DFT results

[DFT-HSE06] Cu2GaAlOSe3 in #1, keeping the Cu2InAlOSe3 lattice: theoretical band gap = 1.53 eV
[DFT-HSE06] CsLi2Cl3 in #71: theoretical band gap = 6.66 eV
[HSE06+D3(BJ)] Nb2O2IBr3 in #1, ε_[010] = +3%, uniaxial: theoretical band gap = 1.69 eV
[DFT-HSE06] Y3Au2Ga in #123, ε_[100] = -0.75%, uniaxial: theoretical band gap = 0.00 eV